{"compound": "CsPa(AsO4)2", "space_group": "P-3m1", "method": "r2SCAN", "Bader volume averaged over Cs sites [Å^3]": 38.6, "Bader volume averaged over Pa sites [Å^3]": 15.8, "Bader volume averaged over As sites [Å^3]": 8.3, "Bader volume averaged over O sites [Å^3]": 18.8}
{"compound": "CsRhP2S7", "space_group": "C2", "method": "r2SCAN+rVV10", "density-of-states mass of conduction electrons [m₀]": 3.7, "NC (300 K) [per cm³]": 1.8e+20, "energy of the next conduction band above the lowest one [eV]": 0.21, "effective mass of a hole (m*h) [m₀]": 3.7, "hole density-of-states effective mass [m₀]": 5.2, "effective DOS Nv (T = 300 K) [per cm³]": 2.9e+20}